DFT results

Calculations on gaseous ZrCl3(hfac) (name: trichloro(hexafluoroacetylacetonato)zirconium) with ωB97M-V without VV10//ωB97X-D3(BJ) (remark: not checked against measurements) yield a mean static electronic polarizability ⟨α⟩ of 23.3 Å³. Calculations on gaseous Y(NMe2)3 (name: tris(dimethylamido)yttrium) with ωB97M-V without VV10//ωB97X-D3(BJ) (remark: not checked against measurements) yield a mean static electronic polarizability ⟨α⟩ of 22.4 Å³. With ωB97M-V without VV10//ωB97X-D3(BJ), we obtain for gaseous GaCl2(NiPr2) (name: dichloro(diisopropylamido)gallium) (remark: not checked against measurements) a mean static electronic polarizability ⟨α⟩ of 20.4 Å³. Calculations on gaseous Cu(nacnac)(OH2) (name: aqua(N,N'-dimethyl-2,4-pentanediiminato)copper) with ωB97M-V without VV10//ωB97X-D3(BJ) (remark: not checked against measurements) yield a mean static electronic polarizability ⟨α⟩ of 21.4 Å³. Calculations on gaseous Cr(CO)4(OH2) (name: aquatetracarbonylchromium) with ωB97M-V without VV10//ωB97X-D3(BJ) (remark: not checked against measurements) yield a mean static electronic polarizability ⟨α⟩ of 15.4 Å³. Calculations on gaseous Cr(C6H6) (name: (benzene)chromium) with ωB97M-V without VV10//ωB97X-D3(BJ) (remark: not checked against measurements) yield a mean static electronic polarizability ⟨α⟩ of 21.4 Å³.